When a chlorine interstitial in rhombohedral LaAlO3 is calculated with DFT-r2SCAN, the Bader charge of the Cl atom in charge state +3 is 0.73 e.